First-principles data

## wurtzite aluminium nitride [P6_3mc, hexagonal], Ti–Zn defect pair (Ti(Al)–Zn(Al)), charge 0, atom: Zn with 4 N at 2.00 to 2.07 Å, part of the defect
DFT-r2SCAN results
ground-state partial charge on zinc from Bader analysis: 1.08 e